crystal  space group  functional  result
Mg2Ir2Al  #71  r2SCAN meta-GGA  size of the Al NMR quadrupolar coupling C_Q 23.6 MHz; max. NQR freq. (Al) 6.73 MHz
MgNiIr2  #8  r2SCAN meta-GGA  size of the Ni NMR quadrupolar coupling C_Q 6.74 MHz; max. NQR freq. (Ni) 3.44 MHz
SrGaSn2  #15  r2SCAN meta-GGA  size of the Ga NMR quadrupolar coupling C_Q 21.4 MHz; max. NQR freq. (Ga) 11.3 MHz; zz component of the Sn electric-field-gradient tensor in its principal axis system 8.24 ×10²¹ V/m²; η of the EFG at Sn 0.85
NbSb  #198  r2SCAN meta-GGA  size of the Sb NMR quadrupolar coupling C_Q 114 MHz; max. NQR freq. (Sb) 34.3 MHz
K2Zn2TeO6  #12  r2SCAN meta-GGA  size of the Zn NMR quadrupolar coupling C_Q 10.9 MHz; max. NQR freq. (Zn) 3.19 MHz; zz component of the Te electric-field-gradient tensor in its principal axis system 2.76 ×10²¹ V/m²; η of the EFG at Te 0.61
RbNaTeF6  #149  r2SCAN meta-GGA  size of the Na NMR quadrupolar coupling C_Q 1.21 MHz; max. NQR freq. (Na) 0.606 MHz; zz component of the Te electric-field-gradient tensor in its principal axis system 1.71 ×10²¹ V/m²; η of the EFG at Te 0.00; zz component of the F electric-field-gradient tensor in its principal axis system 8.65 ×10²¹ V/m²; η of the EFG at F 0.04
Ti3Ir2Ga3  #189  r2SCAN meta-GGA  size of the Ga NMR quadrupolar coupling C_Q 26.9 MHz; max. NQR freq. (Ga) 13.5 MHz
Rb8Zr6GeBr20  #225  r2SCAN+rVV10  size of the Zr NMR quadrupolar coupling C_Q 32.2 MHz; max. NQR freq. (Zr) 9.66 MHz; zz component of the Ge electric-field-gradient tensor in its principal axis system 0.00 ×10²¹ V/m²
BaIrO3  P63mc  r2SCAN meta-GGA  size of the O NMR quadrupolar coupling C_Q 6.41 MHz; max. NQR freq. (O) 1.92 MHz
CsNdNb2O7  #123  r2SCAN meta-GGA  size of the Nb NMR quadrupolar coupling C_Q 54.0 MHz; max. NQR freq. (Nb) 9.00 MHz
BaSr2Ga2Sn2  #71  r2SCAN meta-GGA  size of the Sr NMR quadrupolar coupling C_Q 6.39 MHz; max. NQR freq. (Sr) 1.05 MHz; zz component of the Ga electric-field-gradient tensor in its principal axis system -2.56 ×10²¹ V/m²; η of the EFG at Ga 0.21; size of the Ga NMR quadrupolar coupling C_Q 10.6 MHz; max. NQR freq. (Ga) 5.34 MHz
KCo(SO4)2  C2/m  r2SCAN+U  size of the Co NMR quadrupolar coupling C_Q 188 MHz; max. NQR freq. (Co) 38.4 MHz; zz component of the S electric-field-gradient tensor in its principal axis system -2.72 ×10²¹ V/m²; η of the EFG at S 0.08; size of the S NMR quadrupolar coupling C_Q 4.57 MHz; max. NQR freq. (S) 2.29 MHz
TiPd8Al2  #71  r2SCAN meta-GGA  size of the Al NMR quadrupolar coupling C_Q 3.07 MHz; max. NQR freq. (Al) 0.870 MHz
NaH4I  #71  r2SCAN+rVV10  size of the H NMR quadrupolar coupling C_Q 0.220 MHz; max. NQR freq. (H) 0.166 MHz; zz component of the I electric-field-gradient tensor in its principal axis system -8.41 ×10²¹ V/m²; η of the EFG at I 0.01; size of the I NMR quadrupolar coupling C_Q 140 MHz; max. NQR freq. (I) 42.0 MHz
Ta2NiPd6  #69  r2SCAN meta-GGA  size of the Ni NMR quadrupolar coupling C_Q 15.4 MHz; max. NQR freq. (Ni) 7.82 MHz
K2Sb(SO4)F3  #19  r2SCAN meta-GGA  size of the S NMR quadrupolar coupling C_Q 3.68 MHz; max. NQR freq. (S) 2.11 MHz
ErPd2Ge  Pnma  r2SCAN meta-GGA  size of the Ge NMR quadrupolar coupling C_Q 25.2 MHz; max. NQR freq. (Ge) 4.08 MHz
Sr2GeSbAs  #11  r2SCAN+rVV10  size of the Sb NMR quadrupolar coupling C_Q 344 MHz; max. NQR freq. (Sb) 94.2 MHz; zz component of the As electric-field-gradient tensor in its principal axis system 18.4 ×10²¹ V/m²; η of the EFG at As 0.10; size of the As NMR quadrupolar coupling C_Q 138 MHz; max. NQR freq. (As) 69.2 MHz
Cs2RbAu3Bi2  #166  r2SCAN+rVV10  size of the Rb NMR quadrupolar coupling C_Q 6.53 MHz; max. NQR freq. (Rb) 3.26 MHz; zz component of the Bi electric-field-gradient tensor in its principal axis system 7.38 ×10²¹ V/m²; η of the EFG at Bi 0.00; size of the Bi NMR quadrupolar coupling C_Q 75.4 MHz; max. NQR freq. (Bi) 12.6 MHz
Ca2Ni4Ga3Ge  #115  r2SCAN meta-GGA  size of the Ge NMR quadrupolar coupling C_Q 26.7 MHz; max. NQR freq. (Ge) 4.45 MHz
Ba2SrGa2As4  C2/m  r2SCAN+rVV10  size of the Sr NMR quadrupolar coupling C_Q 53.4 MHz; max. NQR freq. (Sr) 8.90 MHz; zz component of the Ga electric-field-gradient tensor in its principal axis system -4.79 ×10²¹ V/m²; η of the EFG at Ga 0.20; size of the Ga NMR quadrupolar coupling C_Q 19.8 MHz; max. NQR freq. (Ga) 9.96 MHz
Co2Ni5Pd  #55  r2SCAN meta-GGA  size of the Pd NMR quadrupolar coupling C_Q 12.0 MHz; max. NQR freq. (Pd) 3.19 MHz
RaSn(BO3)2  #148  r2SCAN meta-GGA  size of the B NMR quadrupolar coupling C_Q 2.69 MHz; max. NQR freq. (B) 1.35 MHz; zz component of the O electric-field-gradient tensor in its principal axis system 8.09 ×10²¹ V/m²; η of the EFG at O 0.98; size of the O NMR quadrupolar coupling C_Q 5.01 MHz; max. NQR freq. (O) 1.33 MHz
LaMg2Al  #63  r2SCAN meta-GGA  size of the Mg NMR quadrupolar coupling C_Q 2.05 MHz; max. NQR freq. (Mg) 0.586 MHz; zz component of the Al electric-field-gradient tensor in its principal axis system 1.40 ×10²¹ V/m²; η of the EFG at Al 0.89; size of the Al NMR quadrupolar coupling C_Q 4.95 MHz; max. NQR freq. (Al) 1.33 MHz
BiGaSe  P3m1  r2SCAN+rVV10  size of the Ga NMR quadrupolar coupling C_Q 27.4 MHz; max. NQR freq. (Ga) 13.7 MHz; zz component of the Se electric-field-gradient tensor in its principal axis system -3.26 ×10²¹ V/m²; η of the EFG at Se 0.00
Sc2Pt4InGe  Amm2  r2SCAN meta-GGA  size of the Ge NMR quadrupolar coupling C_Q 31.3 MHz; max. NQR freq. (Ge) 5.02 MHz
Sc2MgC  #194  r2SCAN meta-GGA  size of the Mg NMR quadrupolar coupling C_Q 5.76 MHz; max. NQR freq. (Mg) 1.73 MHz; zz component of the C electric-field-gradient tensor in its principal axis system 0.59 ×10²¹ V/m²; η of the EFG at C 0.00
K2Zr(OH)6  #148  r2SCAN meta-GGA  size of the Zr NMR quadrupolar coupling C_Q 8.76 MHz; max. NQR freq. (Zr) 2.63 MHz; zz component of the O electric-field-gradient tensor in its principal axis system 10.5 ×10²¹ V/m²; η of the EFG at O 0.15; size of the O NMR quadrupolar coupling C_Q 6.49 MHz; max. NQR freq. (O) 1.94 MHz
Ru2TiGa  P4/mmm  r2SCAN meta-GGA  size of the Ti NMR quadrupolar coupling C_Q 6.09 MHz; max. NQR freq. (Ti) 1.30 MHz; zz component of the Ga electric-field-gradient tensor in its principal axis system 2.90 ×10²¹ V/m²; η of the EFG at Ga 0.00; size of the Ga NMR quadrupolar coupling C_Q 12.0 MHz; max. NQR freq. (Ga) 6.00 MHz
Sr2CaPd4As3  #115  r2SCAN meta-GGA  size of the Ca NMR quadrupolar coupling C_Q 3.47 MHz; max. NQR freq. (Ca) 0.743 MHz
MgIrIn  P42/mmc  r2SCAN meta-GGA  size of the In NMR quadrupolar coupling C_Q 606 MHz; max. NQR freq. (In) 99.2 MHz
Ti2CrIr  P4/mmm  r2SCAN meta-GGA  size of the Cr NMR quadrupolar coupling C_Q 10.3 MHz; max. NQR freq. (Cr) 5.14 MHz